Simulation summary

formula  case  method  remark  result
the gas-phase dissociative ionization e⁻ + HfF(NH3) → Hf(NH3)⁺ + F + 2 e⁻  -  r²SCAN-D4//ωB97X-D3(BJ)  not checked against measurements  thermochemical threshold energy at 0 K 12.45 eV
step HCl* + O* → OH* + Cl* on the (321) facet of Mo  -  harmonic transition-state theory on optB88-vdW//rev-vdW-DF2  the same calculation in rev-vdW-DF2 missed its lab check on barriers; no saddle was found on the path  log10 of the backward rate constant in s⁻¹ (300 °C, per site at unit coverages) -3.4
interstitial F in a stack of orthorhombic Hf0.5Zr0.5O2 between W(001) electrodes with 6.0 more O per nm²  2.5 Å from the electrode's outer plane at interface 1, 7.5×10¹³ per cm²  LAK  one site in one model; the defect moves or rebonds away from this site; includes a wider rearrangement of the stack; only its sign was checked against measurements  shift of the electron barrier (positive if the effective work function rises) 0.18 eV
amorphous 2:1:2 indium-gallium-zinc oxide  Zn atom (bonded to 3 O; to 4 O without the defect; 2.40 Å from the defect) at interstitial H (charge -1; as a hydroxyl; nearest metals Zn at 2.3 Å, Zn at 2.4 Å, In at 2.5 Å, In at 2.7 Å and In at 3.3 Å)  HSE06 on r²SCAN geometries  such values missed their lab check; a learned potential made the glass; metals trap two of the electrons, and in HSE06 such forms are almost never as stable as charge +1; includes a lasting rearrangement of the glass  quadrupole coupling C_Q of ⁶⁷Zn 56.2 MHz
a-InGaZnO<sub>4</sub> with OH coverage of 6.9 nm⁻²  Cl atom (bonded to Si, and to In of the surface) of intact adsorbed Si2Cl6, coverage 0.86 per nm²  HSE06 ΔSCF on r²SCAN+rVV10 geometries  its lab check passed, but had no case like this; one small patch, and a learned potential made the glass; the surface is metastable, as it has a lower form; at best metastable, as a reacted form is lower; a bond of the surface opens  core-level Cl 2p3/2 binding energy (from the vacuum level of the adsorbate-free surface, calibrated to one measured line) 204.71 eV
4H-SiC  defect pair of F at the C position and a missing C atom (F<sub>C</sub>–V<sub>C</sub>), 4H polytype, charge +3, on the C site with 4 Si at 1.89 Å and the C site with 4 Si at 1.88 to 1.90 Å, atom: C with 4 Si at 1.84 to 1.92 Å, 3.0 Å from the defect  r²SCAN ΔSCF  such values missed their lab check  core-level C 1s binding-energy shift (relative to the same site in the perfect crystal) 1.43 eV; core-level C 1s binding-energy shift (relative to the mean over C's sites in the perfect crystal) 1.40 eV; initial-state part of the C 1s shift (relative to the same site in the perfect crystal) 1.50 eV; final-state (screening) part of the C 1s shift (relative to the same site in the perfect crystal) -0.07 eV
H<sub>3</sub>PO<sub>4</sub>-induced Zr–N bond rupture in the oxidized zirconium nitride surface model Zr(OH)<sub>3</sub>-NH<sub>2</sub> under aqueous conditions  3 further explicit waters, etchant at 1 mol/L, an alternative to the lowest path found, a path on which the metal first binds the new group  r²SCAN-D4/SMD//B3LYP-D4  this method missed its lab check; rough, as a constrained structure stands in for a saddle; the metal has fewer neighbors than in many solids, so may react far more easily than its film; the metal may hold too few waters; ωB97M-V's barriers on metals are below measured ones  Gibbs energy barrier at 25 °C (largest rise from the reactants or any minimum reached first) 43.4 kJ/mol
tetragonal (P42/nmc) HfO2 with Ca on 9.38% of the cation sites and compensating vacancies on 4.69% of the O sites  stress-free, one quasi-random Hf29Ca3O61 cell  HSE06  the same calculation in r2SCAN+rVV10 missed its lab check; the tetragonal cell is distorted, and is tetragonal only on average; the cell is held, and may deform if free; nearer to cubic than to tetragonal  mean static permittivity (at fixed strain) 23.4; lowest principal static permittivity (at fixed strain) 19.9; middle principal static permittivity (at fixed strain) 23.8; highest principal static permittivity (at fixed strain) 26.5
Si–N bond cleavage in the silicon nitride cluster model Si(NH<sub>2</sub>)<sub>3</sub>-NHSiH<sub>3</sub> by HF with H<sub>3</sub>PO<sub>4</sub> in aqueous solution  3 further explicit waters, etchant at 1 mol/L, its parts already together, associative path  r²SCAN-D4/SMD//B3LYP-D4  this method missed its lab check; the change with temperature is unreliable; probably overstates the barrier, as another protonated group would leave first; ωB97M-V's Si-N barriers are far below those from measured etch rates  log10 of the Eyring rate per bond in s⁻¹ (80 °C, 1 mol/L of preassociated etchant) -1.1; log10 of the Eyring rate per bond in s⁻¹ (160 °C, 1 mol/L of preassociated etchant) 1.6
Al2O3 on 4H-SiC(0001)  C atom (bonded to 3 Si at 1.82 to 1.85 Å and 1 Al at 2.33 Å; 0.0 Å from the defect's centre; 0.9 Å into the 4H-SiC from the interface at the C face (000-1) of 4H-SiC) at a C dangling bond (backed by three Si) (charge -1; 0.9 Å into the 4H-SiC from the interface at the C face (000-1) of 4H-SiC) in a stack  HSE06 ΔSCF  atoms' shifts narrowly missed their lab check; one small model of the interface  core-level C 1s binding-energy shift (relative to the same atom without the defect) -1.42 eV
C-type Y<sub>2</sub>O<sub>3</sub>  Sc at the Y position (Sc<sub>Y</sub>), on the 8a site with 6 O neighbours at a mean 2.28 Å, with the pure elements as reservoirs  rev-vdW-DF2 with HSE06 band edges  not checked against measurements  formation energy with Fermi level in mid gap 0.31 eV; most stable charge with Fermi level in mid gap 0.00 e
Si(100)-(2×1), with one H on each dimer atom  band of the rock of CH3 bonded to N (the 3rd highest in wavenumber of 3 such; 4 modes per cell) at the reacting site after the step Si-H* + HfCp(NMe2)3 → Si-Hf(C5H5)(NMe2)2* + HNMe2, 1.2 nm² cell  r²SCAN+rVV10  not checked against measurements; this method's intensities are noisy on Si and Ge, and weak ones by twofold or more; the product may have lower forms  infrared intensity (per cell, field normal to the surface) 1.7 km/mol
gas-phase oxidative addition Mo(CH2CHCH2)Cp(CO) + NH3 → MoH(CH2CHCH2)(NH2)Cp(CO)  -  ωB97X-D3(BJ)  -  Hirshfeld charge on the Mo in the product 0.51 e
OH-covered amorphous SiO<sub>2</sub> (4.1 nm⁻²)  etch step (*O)2SiF2 + HF(g) + H2O(g) → (*O)SiF3 + *OH + H2O(g) (HF breaking the Si-O back bond, with H2O as the proton's relay; once the site has reacted with 1 HF), at a site where one Si atom starts bonded to F at 1.57, F at 1.58, O at 1.59, O at 1.61 Å, 1.45 nm² cell  r²SCAN+rVV10  this method missed its lab check on barriers; one patch of a glass that a learned potential made; one site of one small amorphous model; the surface is metastable, as it has a lower form  activation barrier (from the adsorbed state) 0.49 eV; transition-state energy (relative to the separated reactants) -0.93 eV; reverse barrier (from the adsorbed products) 0.27 eV; overall barrier (largest rise from any state to a later one, desorption included) 0.76 eV
gaseous tBu-dad  name: 1,4-di-tert-butyl-1,4-diazabutadiene  binary-encounter-Bethe (BEB) theory on Hartree-Fock orbitals with an ωB97M-V threshold  -  peak total electron-impact ionization cross section 28.2 Å²
amorphous In-Ga-Zn oxide (In:Ga:Zn = 1:3:6)  Ga atom (bonded to 4 O; 3.80 Å from the defect) at an O vacancy holding one H (charge -1; as H on metal; the missing O was bonded to 1 Ga and 3 Zn; nearest metals Ga at 1.7 Å, Zn at 2.0 Å, Zn at 2.7 Å, Zn at 3.1 Å and Zn at 3.2 Å)  r2SCAN  not checked against measurements; a learned potential made the glass; it may ionize in a larger cell; metals trap two of the electrons, and in HSE06 such forms are almost never as stable as charge +1; without the cell's charged background, about 0.2 eV higher per unit of positive charge; with the core hole its sign may differ  initial-state Ga 1s binding-energy shift (relative to its element's mean in the defect-free film) 0.04 eV; initial-state Ga 1s binding-energy shift (relative to the same atom without the defect) 0.08 eV
reaction Ru(PhEt)(chd)* → Ru(PhEt)* + chd* on Ru(0001) precovered with 5.0 H per nm²  1.59 nm² cell, PhEt: ethylbenzene, chd: 1,3-cyclohexadiene  harmonic transition-state theory on RPBE//rev-vdW-DF2  the search may have missed a lower arrangement of the layer; no saddle, and the path may rise further; may be too fast, as any rise to the separated fragments isn't counted; the reactant is unbound in this method, so this means little  log10 of the forward rate constant in s⁻¹ (200 °C) -25.1; log10 of the forward rate constant in s⁻¹ (300 °C) -18.6; log10 of the forward rate constant in s⁻¹ (400 °C) -14.0
a shorted capacitor of tetragonal (P4mm) PbTiO3 (001) between Pt(001) electrodes  25 cation planes thick, ending in TiO2, fcc Pt strained to fit the film, abrupt single-domain model  r²SCAN+rVV10  the same calculation in HSE06 missed its lab check  electron barrier (interface that the polarization points away from) 0.89 eV; electron barrier (interface that the polarization points toward) 0.45 eV; hole barrier (interface that the polarization points away from) 1.14 eV; hole barrier (interface that the polarization points toward) 1.59 eV
monoclinic Ga<sub>2</sub>O<sub>3</sub>  defect pair of F at the O position and a missing Ga atom (F<sub>O</sub>–V<sub>Ga</sub>), charge 0, spin 1, on the Ga site with 4 O at a mean 1.84 Å and the O site with 3 Ga at a mean 1.91 Å, about C1 symmetry, nucleus: O with 3 Ga at 1.87 to 2.01 Å, 3.18 Å from the atom with the most spin  DD-PBE0 on HSE06 geometries  -  isotropic ¹⁷O hyperfine coupling a -28.2 MHz; axial ¹⁷O hyperfine coupling b (A∥ = a + 2b) -40.7 MHz; net spin on the atom (in its Voronoi cell) 0.502 electrons
amorphous In-Ga-Zn oxide (In:Ga:Zn = 1:1:2)  O atom (bonded to 1 Ga and 2 Zn; 3.91 Å from the defect) at an O vacancy (charge 0; the missing O was bonded to 1 In, 1 Ga and 2 Zn; nearest metals In at 1.5 Å, Zn at 2.2 Å, Zn at 2.3 Å, Ga at 2.7 Å and Zn at 3.5 Å)  r2SCAN  not checked against measurements; a learned potential made the glass; with the core hole its sign may differ  initial-state O 1s binding-energy shift (relative to its element's mean in the defect-free film) -0.57 eV; initial-state O 1s binding-energy shift (relative to the same atom without the defect) -0.15 eV
wurtzite GaN with Mg on 16.7% of the cation sites and Zr on 16.7% of the cation sites  (0001) film at 0% biaxial strain, one quasi-random Ga32Mg8Zr8N48 cell  r²SCAN+rVV10  not checked against measurements  lattice constant a 3.287 Å; lattice constant c 5.208 Å
(Si2Ga)≡N• dangling bond near the Si<sub>3</sub>N<sub>4</sub>/polar GaN interfaces  1.1 Å into the amorphous Si3N4 from interface 1, the Ga face, (0001), of GaN against Si3N4, total charge 0, reaction: N-H → bare N + H on a nearby anion  HISS + transition-state theory with a kT/h prefactor  one path at one site in one model; not checked against measurements  log10 of the zero-point-corrected forward rate per second (at 125 °C) -17.4; log10 of the zero-point-corrected forward rate per second (at 400 °C) -4.8; log10 of the zero-point-corrected reverse rate per second (at 125 °C) -14.3; log10 of the zero-point-corrected reverse rate per second (at 400 °C) -3.0
YCp3 adsorbed on hydroxylated α-Al2O3(0001), with 15.3 bridging OH per nm²  coverage 0.73 per nm², intact  r²SCAN+rVV10  -  shortest nonbonded distance from adsorbate H to surface O 2.27 Å; largest change in Y-C bond length on adsorption 0.059 Å; largest change in C-C bond length on adsorption 0.014 Å
amorphous In-Ga-Zn oxide (In:Ga:Zn = 3:2:1)  O atom (bonded to 2 Ga and 1 Zn; 2.49 Å from the defect) at an O vacancy (charge 0; the missing O was bonded to 3 In and 1 Ga; nearest metals In at 1.4 Å, Ga at 2.1 Å, In at 2.3 Å, In at 2.6 Å and Zn at 3.3 Å)  HSE06 on r²SCAN geometries  such values missed their lab check; a learned potential made the glass; it may ionize in a larger cell  quadrupole coupling C_Q of ¹⁷O -4.23 MHz